DFT results

As2 Cu3 Fr3 [#166]
functional: r2SCAN+D3(BJ)-ATM
computed widest gap near the Fermi level: 1.456 eV
computed gap between filled and empty levels: 1.456 eV

Al1 Lu1 O6 Y2 [#148], neutral V_Y defect, simulation box of 30 atoms
functional: PBEsol+SOC
remark: doubtful: the moment doesn't fit the electron count, so bands are partly filled on this k-mesh
net spin moment of the cell: 2.345 μB
largest spin moment on one atom: 0.445 μB
largest orbital moment on one atom, in size: 0.056 μB

Ag1 Al1 O4 Si1 [#82], Ga_Si defect, 1 in every 5 substituted
functional: HSE
computed widest gap near the Fermi level: 3.434 eV
computed gap between filled and empty levels: 0.119 eV
net spin moment of the cell: 1 μB
largest spin moment on one atom: 0.126 μB

cubic strontium tin oxide
functional: rigid-ion Morse (force field)
shear modulus (Hill average): 92.97 GPa
Young's modulus (Hill average): 232.5 GPa
elastic constant C11: 288.4 GPa
elastic constant C12: 88.64 GPa
elastic constant C44: 88.63 GPa
Poisson's ratio (Hill average): 0.250

In2 Te1 (001) surface [#12], t_film = 12.6 Å
functional: optB88-vdW
density of states within about 0.2 eV of the Fermi level: 0.246 states/eV per atom

SnTe₂ (tin ditelluride) [#164], (0001) surface plane, t_film = 17.1 Å
functional: MS-PBEl
work function: 4.85 eV

Al1 Ge5 Ni4 Ta2 [#139]
functional: r²SCAN
density: 9.968 g/cm³
mean distance to the nearest neighbour: 2.564 Å
lattice constant a: 4.115 Å
lattice constant c: 19.41 Å
mean distance from Al to its 4 nearest neighbours: 2.497 Å
mean distance from Ge to its 4 nearest neighbours: 2.527 Å

Ag7 In3 [#12]
functional: GGA-PBEsol
density of states within about 0.4 eV of the Fermi level: 0.275 states/eV per atom